We ran DFT (r2SCAN) on Cu$_{3}$TiHf (P4/nmm) and found that its absolute value of the spin moment μ$_{S}$ at the Hf site (SOC included) is 0.16 Bohr magnetons.